DFT results

compound & space group & case & functional & result \\
\hline
layered LiNiO2 & R-3m & +3.6% biaxial strain in the (0001) plane & DFT-PBEsol & cell volume per atom 8.6 Å^3/atom \\
AuBiAsBr & #160 & - & PBE+D3(BJ) & cell volume per atom 30.8 Å^3/atom \\
CSi5 & #164 & - & DFT-PBEsol & calculated density 2.553 g cm⁻³; average nearest-neighbor distance ⟨dNN⟩ 2.125 Å; lattice parameter along the a axis 3.556 Å; length of lattice vector c 18.10 Å; mean distance d_avg of the 4 nearest atoms from the C site 2.072 Å \\
FePdCo2 & #139 & under biaxial strain of +2.4% in the (001) plane, other dimensions fixed & CHGNet 0.3.0 (machine-learned potential) & E_strain 10.99 meV atom⁻¹; ⟨σ∥⟩ (tension positive) 5.915 GPa \\
Ni2AgIn3 & Cmmm & - & DFT (LDA) & formation enthalpy -0.16 eV per atom \\
Eu2Ru2Al & #64 & - & PBE+U & formation enthalpy -0.08 eV per atom \\
Ge2SSe & - & sheet & SCAN & computed band-gap energy 1.20 eV \\
RuCuAl & #74 & - & DFT-PBEsol & cell volume per atom 13.8 Å^3/atom \\
TiSi & #65 & - & DFT-PBEsol & lowest Γ-point phonon frequency excluding acoustic modes (imaginary reported as negative) 151.8 1/cm \\
ordered In0.75Ga0.25Sb & #8 & - & MACE-MPA-0 (machine-learned potential) & formation enthalpy -0.13 eV per atom \\
PbSi4CGe4 & #160 & at p = 4 GPa & rev-vdW-DF2 & DOS near EF (about ±0.2 eV) 0.233 states/eV per atom \\
TaMoN2 & #156 & - & DFT (r2SCAN) & formation enthalpy -0.78 eV per atom \\